compound	symmetry	theory	modulus of elasticity in shear [GPa]	E [GPa]	Poisson coefficient	mass per unit volume [g/cc]	bulk modulus [GPa]	universal anisotropic index
HfZr3W8	R3m	r²SCAN	94.8	249	0.32	14.4	225	0.07